Formula & Space group & System & Theory & Result \\
\hline
IrBi2 & P21/c & 193Ir Mössbauer spectrum & r2SCAN+rVV10 & Ir quadrupole splitting 1.81 mm/s; electric field gradient V$_{zz}$ at Ir 11.3 ×10²¹ V/m²; EFG asymmetry parameter η at the Ir site 0.49 \\
CeIrSb (cerium iridium antimonide) & Pnma & 193Ir Mössbauer resonance & r²SCAN & Ir quadrupole splitting 1.99 mm/s; electric field gradient V$_{zz}$ at Ir 12.4 ×10²¹ V/m² \\